{"compound": "clean NiSi(010) (Pnma setting, b the shortest axis)", "system": "surface Ni atom (bonded to H and 4 Si, and to Si of the adsorbate; 0.1 Å below the adsorbate-free surface's top heavy atom) beside reacted SiH2 (split into SiH (on Ni and Si) and H (on Ni)), adsorbed at an areal density of 0.89/nm²", "method": "RPBE ΔSCF on r2SCAN+rVV10 geometries", "remark": "its lab check passed, but had no case like this; the thin slab distorts; the surface is metastable, as it has a lower form; other products may be lower", "nickel 2p3/2 core-electron binding energy shift (ΔCEBE) from the same level in the substrate [eV]": -0.68}